At the rev-vdW-DF2 level, a SnGe₄Te₅(010) slab [Cm] (8.4 Å slab) shows a valence band maximum below the vacuum level of 4.59 eV.
According to HSE06, a (100)-oriented slab of Rb₂CdF₂Cl₂ (around 9 Å in thickness, indices relative to the ordered structure's axes, outermost Cd exchanged for Cu) has a valence band maximum below the vacuum level of 7.02 eV.
According to PBEsol, the (010) surface of Ca2NiWO6 [P21/c] (8.3 Å film) has a valence band maximum below the vacuum level of 4.94 eV.
According to HSE06, an elemental selenium(111) slab [Pm3̄m] (9.7 Å slab) has a valence band maximum below the vacuum level of 6.33 eV. In the lab, Se (amorphous) shows an ionisation energy of 5.7 eV (photoemission threshold).
At the r²SCAN level, the (010) surface of SiS2 [Pna21] (11.6 Å film) shows a valence band maximum below the vacuum level of 6.95 eV.
At the LDA level, an ultrathin sheet of KC₂N₅H₄O₆ [P1] (2L) (remark: doubtful) shows a valence band maximum below the vacuum level of 5.80 eV.
At the LDA level, a Ba₂H₃I(112̄0) slab [P3̄m1] (8.9 Å slab) shows a valence band maximum below the vacuum level of 3.86 eV.
According to HISS+SOC, the (110) surface of Sc2AsSb [P4/mmm] (8.4 Å film) has a valence band maximum below the vacuum level of 4.39 eV.